Calculated properties

At the PBEsol on rescaled r²SCAN geometries level, a freestanding nanowire (growth direction [100], diameter 0.62 nm) of orthorhombic iridium monosilicide [Pnma, orthorhombic] (12 atoms per repeat, as Ir6Si6, 300 K, current along the wire) (remark: not checked against measurements; functionals differ widely on its moments) shows a ballistic conductance at E − EF = -0.2 eV of 2.52 G₀, a ballistic conductance at E − EF = -0.1 eV of 3.40 G₀, a ballistic conductance at E − EF = +0.1 eV of 2.17 G₀ and a ballistic conductance at E − EF = +0.2 eV of 1.63 G₀.

At the PBEsol level, a freestanding nanowire (growth direction [100], diameter 1.48 nm) of cubic platinum [Fm-3m, cubic] (45 atoms per repeat, 300 K, current along the wire) (remark: not checked against measurements; the k-mesh may miscount a channel) shows a ballistic conductance of 22.4 G₀, a specific ballistic conductance Gb/A of 1.00 ×10¹⁵ S/m², a ballistic conductance per unit area relative to bulk of 0.460 and a σ/σ_bulk in the constant relaxation time approximation with τ = τ_bulk of 0.187.

At the RPBE on rescaled r²SCAN geometries level, a free-standing 0.82 nm diameter [100] nanowire of RhAl [Pm-3m] (12 atoms per repeat, as Al6Rh6, 300 K, current along the wire) (remark: not checked against measurements) shows a ballistic conductance at E − EF = -0.2 eV of 5.95 G₀, a ballistic conductance at E − EF = -0.1 eV of 5.96 G₀, a ballistic conductance at E − EF = +0.1 eV of 5.95 G₀ and a ballistic conductance at E − EF = +0.2 eV of 5.16 G₀.

At the RPBE on rescaled r²SCAN geometries level, a freestanding nanowire (growth direction [100], diameter 0.42 nm) of orthorhombic titanium monosilicide [Pnma, orthorhombic] (6 atoms per repeat, as Ti3Si3, 300 K, current along the wire) (remark: not checked against measurements; partly reconstructed from the ideal cut) shows a ballistic conductance at E − EF = -0.2 eV of 0.871 G₀, a ballistic conductance at E − EF = -0.1 eV of 0.118 G₀, a ballistic conductance at E − EF = +0.1 eV of 0.146 G₀ and a ballistic conductance at E − EF = +0.2 eV of 0.753 G₀.

According to RPBE on rescaled r²SCAN geometries, a free-standing 1.65 nm diameter [010] nanowire of NiSi [Pnma] (60 atoms per repeat, as Ni30Si30, 300 K, current along the wire) (remark: not checked against measurements; partly reconstructed from the ideal cut) has a ballistic conductance at E − EF = -0.2 eV of 16.5 G₀, a ballistic conductance at E − EF = -0.1 eV of 15.7 G₀, a ballistic conductance at E − EF = +0.1 eV of 15.0 G₀ and a ballistic conductance at E − EF = +0.2 eV of 13.7 G₀.

At the PBEsol on rescaled r²SCAN geometries level, a freestanding nanowire (growth direction [100], diameter 0.65 nm) of cubic cobalt monosilicide [P213, cubic] (14 atoms per repeat, as Co7Si7, 300 K, current along the wire) (remark: not checked against measurements; partly reconstructed from the ideal cut) shows a ballistic conductance at E − EF = -0.2 eV of 2.41 G₀, a ballistic conductance at E − EF = -0.1 eV of 2.35 G₀, a ballistic conductance at E − EF = +0.1 eV of 2.33 G₀ and a ballistic conductance at E − EF = +0.2 eV of 2.17 G₀.

At the RPBE on rescaled r²SCAN geometries level, a free-standing 0.44 nm diameter [111] nanowire of Ir [Fm-3m] (7 atoms per repeat, 300 K, current along the wire) (remark: not checked against measurements; gapped, so only thermal carriers conduct and the value is very unsure) shows a ballistic conductance of 0.226 G₀, a specific ballistic conductance Gb/A of 0.115 ×10¹⁵ S/m², a ballistic conductance per unit area relative to bulk of 0.0611, a σ/σ_bulk in the constant relaxation time approximation with τ = τ_bulk of 0.0078 and a ratio of majority-spin to total ballistic conductance of 4.0 %.

According to r²SCAN, a freestanding nanowire (growth direction [111], diameter 1.56 nm) of cubic ruthenium monoaluminide [Pm-3m, cubic] (74 atoms per repeat, as Al37Ru37, 300 K, current along the wire) (remark: not checked against measurements; magnetic here, unlike the bulk, perhaps spuriously; functionals differ widely on its moments; the k-mesh may miscount a channel) has a ballistic conductance at E − EF = -0.2 eV of 14.8 G₀, a ballistic conductance at E − EF = -0.1 eV of 14.8 G₀, a ballistic conductance at E − EF = +0.1 eV of 11.8 G₀ and a ballistic conductance at E − EF = +0.2 eV of 12.6 G₀.

At the RPBE on rescaled r²SCAN geometries level, a freestanding nanowire (growth direction [100], diameter 0.96 nm) of cubic IrAl intermetallic [Pm-3m, cubic] (16 atoms per repeat, as Al8Ir8, 300 K, current along the wire) (remark: not checked against measurements) shows a ballistic conductance of 7.95 G₀, a specific ballistic conductance Gb/A of 0.839 ×10¹⁵ S/m², a ballistic conductance per unit area relative to bulk of 2.43 and a σ/σ_bulk in the constant relaxation time approximation with τ = τ_bulk of 1.97.

According to RPBE on rescaled r²SCAN geometries, a freestanding nanowire (growth direction [110], diameter 0.47 nm) of cubic nickel monoaluminide [Pm-3m, cubic] (6 atoms per repeat, as Al3Ni3, 300 K, current along the wire) (remark: not checked against measurements; functionals differ widely on its moments; its moments gain little, and may vanish with more k-points) has a ballistic conductance at E − EF = -0.2 eV of 2.88 G₀, a ballistic conductance at E − EF = -0.1 eV of 2.33 G₀, a ballistic conductance at E − EF = +0.1 eV of 4.07 G₀ and a ballistic conductance at E − EF = +0.2 eV of 4.13 G₀.

At the PBEsol on rescaled r²SCAN geometries level, a free-standing 1.32 nm diameter [110] nanowire of Ag [Fm-3m] (23 atoms per repeat, 300 K, current along the wire) (remark: not checked against measurements) shows a ballistic conductance of 16.1 G₀, a specific ballistic conductance Gb/A of 0.932 ×10¹⁵ S/m², a ballistic conductance per unit area relative to bulk of 1.01 and a σ/σ_bulk in the constant relaxation time approximation with τ = τ_bulk of 0.886.

According to PBEsol on rescaled r²SCAN geometries, a freestanding nanowire (growth direction [111], diameter 0.56 nm) of cubic gold [Fm-3m, cubic] (10 atoms per repeat, 300 K, current along the wire) (remark: not checked against measurements; partly reconstructed from the ideal cut) has a ballistic conductance of 3.00 G₀, a specific ballistic conductance Gb/A of 0.966 ×10¹⁵ S/m², a ballistic conductance per unit area relative to bulk of 1.13 and a σ/σ_bulk in the constant relaxation time approximation with τ = τ_bulk of 0.989.

At the r²SCAN level, a freestanding nanowire (growth direction [110], diameter 0.95 nm) of tetragonal copper dialuminide [I4/mcm, tetragonal] (42 atoms per repeat, as Al28Cu14, 300 K, current along the wire) (remark: not checked against measurements) shows a ballistic conductance of 3.94 G₀, a specific ballistic conductance Gb/A of 0.429 ×10¹⁵ S/m², a ballistic conductance per unit area relative to bulk of 0.490 and a σ/σ_bulk in the constant relaxation time approximation with τ = τ_bulk of 0.204.

At the PBEsol + non-self-consistent spin-orbit coupling on rescaled r²SCAN geometries level, a free-standing 0.58 nm diameter [110] nanowire of MoSi2 [I4/mmm] (9 atoms per repeat, as Mo3Si6, 300 K, current along the wire) (remark: not checked against measurements; partly reconstructed from the ideal cut; gapped, so only thermal carriers conduct and the value is very unsure) shows a ballistic conductance of 0.0739 G₀, a specific ballistic conductance Gb/A of 0.0217 ×10¹⁵ S/m², a ballistic conductance per unit area relative to bulk of 0.179 and a σ/σ_bulk in the constant relaxation time approximation with τ = τ_bulk of 0.0680.

At the r²SCAN level, a free-standing 0.46 nm diameter [10-10] nanowire of WC [P-6m2] (8 atoms per repeat, as W4C4, 300 K, current along the wire) (remark: not checked against measurements; partly reconstructed from the ideal cut; gapped, so only thermal carriers conduct and the value is very unsure) shows a ballistic conductance of 0.000 G₀, a specific ballistic conductance Gb/A of 0.000 ×10¹⁵ S/m², a ballistic conductance per unit area relative to bulk of 0.0001 and a σ/σ_bulk in the constant relaxation time approximation with τ = τ_bulk of 0.000.

At the PBEsol on rescaled r²SCAN geometries level, a freestanding nanowire (growth direction [100], diameter 0.63 nm) of cubic zirconium(III) nitride [Fm-3m, cubic] (12 atoms per repeat, as Zr6N6, 300 K, current along the wire) (remark: not checked against measurements) shows a ballistic conductance of 4.00 G₀, a specific ballistic conductance Gb/A of 0.997 ×10¹⁵ S/m², a ballistic conductance per unit area relative to bulk of 0.941 and a σ/σ_bulk in the constant relaxation time approximation with τ = τ_bulk of 0.719.